First-principles data

r2SCAN run on SnAg2La3 in #65 finished: magnetic moment = 0.13 μB per atom